{"compound": "α-cristobalite SiO2(101) with 4.9 single silanols per nm²", "system": "band of the bend of OH bonded to Si (mixed with the Si-O stretch of OH bonded to Si; motion of the slab's own bonds; 5 modes per cell) at the reacting site after the step O-HfCl3* + Me2NNH2 → O-HfCl2(NHNMe2)* + HCl (earlier: HfCl4 binds at O-H and loses Cl as HCl), 1.6 nm² cell", "method": "r2SCAN+rVV10", "remark": "such values missed their lab check in r2SCAN+rVV10; the product may have lower forms", "mean harmonic wavenumber weighted by IR intensity [cm^-1]": 859}